Computed values

cubic Si (Fd3̄m), C interstitial at the 90° Shockley partial dislocation, Burgers vector 1/6⟨112⟩, line along ⟨110⟩, glide plane (111), core structure: glide set, with the single-period reconstruction, one defect per 15.4 Å of line by r2SCAN meta-GGA → nearest-neighbour distance of C in the bulk, charge state 0 1.73 angstrom, net charge on the carbon atom from Löwdin population analysis, for the bulk defect with total charge 0 -1.02 e, bulk defect relaxation volume (q = 0) 7.9 Å³
pseudomorphic Au on Ta(100), 2 monolayers by r2SCAN+rVV10 → vacuum level relative to the Fermi level 4.33 eV, d_min between first-ML atoms and substrate Ta 2.81 angstrom, mean Bader charge per first-layer atom -0.64 e, top-layer spin magnetic moment per atom (Hirshfeld, absolute value) 0.00 μ_B, surface-layer d-band centre with respect to the Fermi level -3.89 eV
Ti atom dissolved interstitially in amorphous Ti₄₂Si₈N₅₀, relaxed from the largest voids, site-averaged by PBEsol on r2SCAN geometries (remark: not checked against measurements; a learned potential made the glass) → incorporation energy with respect to bulk Ti -2.05 eV
gas-phase reaction SnMe4 + H2O → SnMe3(OH) + CH4 by transition-state theory on ωB97M-V//PBE0-D3(BJ) (remark: not checked against measurements; the barrier from the reactants' complex may be much higher) → log10 k_eff (s⁻¹) per molecule at 100 Pa co-reactant pressure and 200 °C -12.3, log10 k_eff (s⁻¹) per molecule at 100 Pa co-reactant pressure and 300 °C -9.5, log10 k_eff (s⁻¹) per molecule at 100 Pa co-reactant pressure and 400 °C -7.5
rutile-phase TiO₂, (111) film clamped to the lattice of IrO2, space group C2/m, the ideal rutile cell's axes a ≤ b, single domain at 0 K and fixed strain by r2SCAN+rVV10 with PBEsol's Born charges and ε∞ (remark: this method missed its lab check; functionals disagree on whether it's polar; its symmetry isn't settled; undoped rutile TiO2 comes out much too soft) → lowest principal static dielectric constant 81.7, middle eigenvalue of the static dielectric tensor 152, largest principal component of the total (electronic + ionic) static dielectric tensor 510
free-standing (101) slab of tetragonal (P42/nmc) ZrO₂ with 5 cation layers, 3.6 x 3.6 x 5.2 Å reference cell for hkl, uncovered surfaces by one-shot HSE06 on r2SCAN+rVV10 orbitals and geometries (remark: not checked against measurements) → surface energy per unit area (mean of both faces) 1.16 J/m^2, total energy relative to the bulk m-phase (P21/c) 425.8 meV per cation, bulk energy of the parent phase with respect to monoclinic P21/c bulk 96.6 meV per cation
monoclinic Ga₂O₃, Li_{Ga}-Hᵢ complex, minimum-energy configuration at every charge state by r2SCAN meta-GGA (remark: the supercell may bias an open shell's anisotropy; not checked against measurements) → min eig(Pij), elastic dipole tensor, q = +1, EF − E_VBM = 0 (positive for expansion) -4.1 eV, middle eigenvalue of the elastic dipole tensor, charge state +1, EF at the valence band maximum (positive for lattice expansion) 3.9 eV, elastic dipole tensor, max. principal value (q = +1, EF at VBM, > 0 for expansion) 9.6 eV
p(2×2)-O/Ir(111) (0.25 ML, fcc hollow), surface O atom (bonded to H and 2 Ir; donating an H bond to Br; 0.4 Å above the adsorbate-free surface's top heavy atom) beside reacted HBr (split into Br (on Ir) and H (on O)), adsorption density 0.98 nm⁻² by r2SCAN+rVV10 (remark: other products may be lower) → length of the O–H bond 0.97 angstrom, shortest O–Ir bond length 2.12 angstrom, longest O–Ir bond length 2.16 angstrom, length of the hydrogen bond donated to bromine, measured between H and the acceptor 2.43 angstrom
amorphous In-Ga-Zn-O (In:Ga:Zn = 1:1:2), Zn atom (bonded to 4 O; 3.78 Å from the defect) at interstitial H (charge -1; as H on metal; nearest metals Zn at 1.7 Å, Zn at 1.8 Å, Ga at 2.2 Å, Zn at 2.9 Å and Zn at 3.1 Å) by LAK on r2SCAN geometries (remark: such values missed their lab check; a learned potential made the glass; usually not the lowest form at this charge; includes a lasting rearrangement of the glass) → ⁶⁷Zn quadrupole coupling constant (C_Q) -20.2 MHz
baddeleyite-type HfO₂, point defect Rh_{Hf}, total magnetic moment 1 μB for q = -4 and 0 μB for q = -5 by HSE06 hybrid DFT (remark: one charge is never the lowest (negative U); the host also self-traps holes; such energies were too low in their lab check) → Eem for hole capture at q = -5 (vertical, if radiative) 4.01 eV
gaseous GeCl2Br⁻, singlet, anion of: bromodichlorogermyl radical by ωB97X-D3(BJ) → harmonic wavenumber of normal mode 1 of 6 in order of increasing frequency 103 1/cm, harmonic wavenumber of normal mode 2 of 6 in order of increasing frequency 112 1/cm, harmonic wavenumber of normal mode 3 of 6 in order of increasing frequency 148 1/cm, harmonic wavenumber of normal mode 4 of 6 in order of increasing frequency 237 1/cm, harmonic wavenumber of normal mode 5 of 6 in order of increasing frequency 310 1/cm, harmonic wavenumber of normal mode 6 of 6 in order of increasing frequency 339 1/cm
zinc-blende AlP (F4̄3m), point defect Ti_{Al} by HSE06 hybrid DFT (remark: this method missed its lab check) → maximum stable charge state, q_max 1 e, lowest stable defect charge state -1 e
wurtzite Al0.67Sc0.33N with Mg on 8.33% of the cation sites and Hf on 8.33% of the cation sites, stress-free, one quasi-random Al24Sc16Hf4Mg4N48 cell by r2SCAN meta-GGA → clamped static relative permittivity perpendicular to the c axis 9.84, clamped static relative permittivity along the c axis 15.43
amorphous In-Ga-Zn oxide (In:Ga:Zn = 2:1:2), O atom (bonded to 1 In and 3 Zn; 3.80 Å from the defect) at interstitial H (charge +1; as a hydroxyl; nearest metals Ga at 2.4 Å, In at 2.4 Å, In at 2.7 Å, Zn at 2.8 Å and Zn at 3.0 Å) by r2SCAN meta-GGA (remark: not checked against measurements; a learned potential made the glass; without the cell's charged background, about 0.2 eV higher per unit of positive charge; with the core hole its sign may differ) → O 1s binding energy shift in the initial-state approximation, relative to the O mean in the pristine film -0.35 eV, O 1s BE shift (initial state only, same atom, defective minus pristine) 0.07 eV
TiN(111), with a full layer of F in the places of the next N by r2SCAN on r2SCAN+rVV10 geometries (remark: an idealized termination) → vacuum work function 4.34 eV
interstitial C at the asymmetric 52.2° grain boundary (3 -4 0)/(2 -11 10) (Σ75) in CsCl-type RuAl, site ranked 16 of 125 from the most stable by a learned potential, 0.75 solute atoms per nm² by r2SCAN meta-GGA (remark: not checked against measurements) → segregation energy with the solute's ground-state site in bulk RuAl taken as zero (negative when bound) -0.48 eV
near-surface O migration away from the bulk at Al-terminated θ-CuAl₂(001), oxygen at 1.4 atoms per nm², moving from its lowest energy minimum at depths of 2.15 to 5 Å to its lowest at depths up to 2.15 Å by rev-vdW-DF2 (remark: not checked against measurements) → overall electronic energy barrier (w/o ZPVE) 1.15 eV, ZPE correction to the activation energy -0.02 eV, frequency prefactor evaluated at 300 °C 9.4e+12 s⁻¹
aqueous cleavage of the Si-H bond of SiH-H on an edge of a ten-atom cage cut from silicon and capped with H, as on a (100) face (a cluster model of silicon) by water, in neat water with 3 additional explicit waters, direct route without adduct formation by ωB97M-V/SMD//B3LYP-D4 (remark: this method missed its lab check) → E_elec(RC) rel. to isolated reactants -23.0 kJ mol⁻¹, electronic energy of the transition state relative to the separated reactants (Si-O forms, Si-H breaks and 4 H transfers) 94.1 kJ/mol, electronic energy of the post-reaction complex with respect to the separated reactants -58.1 kJ mol⁻¹
the gas-phase reaction SiH3(NHMe) → SiH3 + NHMe by a collision-limit estimate on PBE0-D3(BJ) (remark: not checked against measurements) → upper-bound log10 k(p→∞) at 200 °C, with k in s⁻¹ -23.7, upper-bound log10 k(p→∞) at 300 °C, with k in s⁻¹ -16.4, upper-bound log10 k(p→∞) at 400 °C, with k in s⁻¹ -11.3
orthorhombic TiSi₂ (Fddd), O at a vacancy trap on the Si sublattice, 1 Si and 2 Ti around the O atom, energy to form the vacancy counted, O₂ gas as the O source, removed Si placed in a pure Si reservoir by PBEsol on rescaled r2SCAN geometries (remark: not checked against measurements) → solution energy E_sol excluding zero-point energy -0.14 eV, zero-point-corrected dissolution energy (zero-point term from r²SCAN) -0.11 eV
Cu (Fm-3m), Nb on Cu's site by RPBE (remark: the same calculation in PBEsol missed its lab check) → one third of the trace of the isotropic elastic dipole tensor, Tr(P)/3 (positive if the defect expands the lattice) 6.0 eV
shorted FeCAP made of (001)-oriented Pca21 ZrO₂ and Re(0001) electrodes, single-domain film of 8 cation planes, atomically sharp contacts to hcp rhenium strained to match it, polarization with respect to the cubic fluorite phase by r2SCAN+rVV10 (remark: not checked against measurements; the electrode is strained by up to 6.0%) → out-of-plane polarization at the film center normalized to the bulk value 114 %
amorphous Al₂O₃ film surface with an areal OH density of 7.2/nm², reaction O-H* + Ru(C6H6)(chd) → O-Ru(chd)(C6H6·H)* (Ru(C6H6)(chd) = (benzene)(1,3-cyclohexadiene)ruthenium), surface cell area 1.11 nm², p = 10 Pa by transition-state theory on optB88-vdW//r2SCAN+rVV10 (remark: r2SCAN+rVV10 missed its lab check on sticking probabilities; a lower path may exist; includes a surface proton's move; one patch of a glass that a learned potential made; the slab has a lower form; with estimated vibrations) → log10(k/s⁻¹) from the adsorbed state at 250 °C -6.6
beta-Si₃N₄, O_{N}-P_{Si} complex, charge -1, spin 1/2, on the N site with 3 Si at a mean 1.73 Å, about C1 symmetry, nucleus: O with 2 Si at 1.63 Å, part of the defect, 3.57 Å from the atom with the most spin by DD-PBE0 on HSE06 geometries (remark: this charge is never the stable one) → ¹⁷O Fermi contact term -0.73 MHz, anisotropic ¹⁷O hyperfine coupling constant b (A∥ = a + 2b) -0.20 MHz, ¹⁷O quadrupole coupling constant -5.71 MHz, Voronoi spin population of the atom 0.001 electrons
reduced-density amorphous InGaZnO₄ (ρ = 4.75 g cm⁻³), In atom (bonded to 4 O at 2.00 to 2.12 Å), no defects, quench #6 by r2SCAN with semicore states (remark: such values missed their lab check, which had only other elements; a learned potential made the glass) → C_Q(¹¹⁵In) -269 MHz
gas-phase abstraction MoH2Cp2 + Cl → MoHCp2 + HCl by PW6B95-D3(BJ)//ωB97X-D3(BJ) (remark: the same calculation in ωB97M-V missed its lab check on transition metals' reaction enthalpies) → 298 K reaction enthalpy -149.9 kJ mol⁻¹
surface reaction MoO(NH₃)Cl₂(ads) → MoO(NH₃)Cl(ads) + Cl(ads) on the Mo/N-terminated (001) plane of β-Mo₂N by optB88-vdW//rev-vdW-DF2 (remark: this method puts whole depositions too far uphill) → ΔE_rxn (species adsorbed separately) -0.32 eV
CH₂OH* dissociation into CH₂* and OH* on the Al/Rh-terminated RhAl(110) surface by rev-vdW-DF2 → stretched C-O bond length in the TS geometry (bond breaking) 2.14 angstrom, modulus of the imaginary harmonic frequency of the transition structure on a rigid slab 239 1/cm, transition-state net Bader charge of the adsorbate -0.73 e, change in forward activation energy on including zero-point energy -0.10 eV
gaseous Ru(CO)2(PH3), name: dicarbonyl(phosphine)ruthenium by binary-encounter-Bethe (BEB) theory on Hartree-Fock orbitals with an ωB97M-V threshold (remark: not checked against measurements; Hartree-Fock's electronic state may differ from DFT's) → Maxwellian electron-impact ionization rate coefficient at Te = 2 eV 1.1e-15 m³/s, Maxwellian electron-impact ionization rate coefficient at Te = 3 eV 5.8e-15 m³/s, Maxwellian electron-impact ionization rate coefficient at Te = 5 eV 2.8e-14 m³/s, Maxwellian electron-impact ionization rate coefficient at Te = 10 eV 1.2e-13 m³/s
gaseous WOCl4(C2H4)⁻, doublet, anion of: tetrachloro(ethylene)oxotungsten by ωB97X-D3(BJ) → zero-point energy correction 1.685 eV
elementary step CF* -> C* + F* on the Mo(110) surface by RPBE//rev-vdW-DF2 (remark: not checked against measurements) → ΔE_rxn (species adsorbed separately) -1.19 eV
cubic In₂AgNa₃ (Fd3̄m), DFT-r2SCAN optimised crystal structure by r2SCAN with spin–orbit coupling → areal ballistic conductance for transport normal to the (001) plane 0.219 ×10¹⁵ S/m², areal ballistic conductance for transport normal to the (110) plane 0.219 ×10¹⁵ S/m², areal ballistic conductance for transport normal to the (111) plane 0.212 ×10¹⁵ S/m²